[MGGAC] CdZn₃S₂Te₂ [P3m1, no. 156]: hole effective mass m_h* harmonically averaged over directions = 0.381 m_0